Simulation summary

r2SCAN+rVV10 gives Cr2WSe5 (space group P312) (remark: the magnetic order is undecided) a magnetic moment of 0.75 μB per atom.
DFT-r2SCAN gives triclinic Ba₃NbO₆ (space group No. 1) (remark: the magnetic order is undecided) a magnetic moment of 0.10 μB per atom.
DFT-r2SCAN predicts that monoclinic Ta₆Co₆Si (space group No. 8) (remark: the magnetic order is undecided) has a magnetic moment of 0.21 μB per atom.
r2SCAN+U gives NiFeHfO5 (space group Pc) a magnetic moment of 0.00 μB per atom.
DFT-HSE06 predicts that Cu3FeGaRh3O9 (space group P3m1) (remark: the magnetic order is undecided) has a magnetic moment of 0.00 μB per atom.
DFT-r2SCAN predicts that NbAuSn2 (space group R-3m) has a magnetic moment of 0.00 μB per atom.
DFT-r2SCAN predicts that orthorhombic Be₃B₂C (space group No. 62) has a magnetic moment of 0.00 μB per atom.
DFT-r2SCAN gives orthorhombic Si₂B₁₁P (space group No. 36) a magnetic moment of 0.00 μB per atom.
r2SCAN+U predicts that orthorhombic Hf₂TiO₅ (space group No. 29) has a magnetic moment of 0.00 μB per atom.
r2SCAN+U predicts that monoclinic FeMoF₆ (space group No. 13) has a magnetic moment of 0.25 μB per atom.
DFT-r2SCAN predicts that LaZr3N5 (space group C2/m) has a magnetic moment of 0.00 μB per atom.
r2SCAN+rVV10 gives LaPdCu2 (space group Pnma) a magnetic moment of 0.00 μB per atom.
DFT-r2SCAN predicts that orthorhombic Mn₄Ni₃Al (space group No. 44) has a magnetic moment of 1.05 μB per atom.
DFT-r2SCAN gives orthorhombic SrCaZnGeS₅ (space group No. 29) a magnetic moment of 0.00 μB per atom.
DFT-r2SCAN predicts that trigonal FeAl₂Sb₃ (space group No. 156) has a magnetic moment of 0.00 μB per atom.
DFT-r2SCAN predicts that tetragonal Ti₂Mn₄AlSi (space group No. 123) (remark: the magnetic order is undecided) has a magnetic moment of 1.00 μB per atom.
DFT-r2SCAN predicts that tetragonal ZnTiN₂ (space group No. 129) has a magnetic moment of 0.00 μB per atom.
r2SCAN+rVV10 predicts that rhombohedral Ag₄NiTe₄ (space group No. 148) has a magnetic moment of 0.00 μB per atom.
DFT-r2SCAN gives cubic Na₂Si (space group No. 227) a magnetic moment of 0.00 μB per atom.
r2SCAN+U predicts that orthorhombic SrLa₂CoO₆ (space group No. 65) has a magnetic moment of 0.00 μB per atom.
r2SCAN+rVV10 predicts that orthorhombic Au₂SnMoS₆ (space group No. 44) has a magnetic moment of 0.00 μB per atom.
DFT-r2SCAN gives orthorhombic TaNb₃Be₄B₄ (space group No. 25) a magnetic moment of 0.00 μB per atom.
DFT-r2SCAN predicts that hexagonal Nb₄Ge₃ (space group No. 193) (remark: the magnetic order is undecided) has a magnetic moment of 0.01 μB per atom.
r2SCAN+rVV10 predicts that rhombohedral ScIn₃S₆ (space group No. 146) has a magnetic moment of 0.00 μB per atom.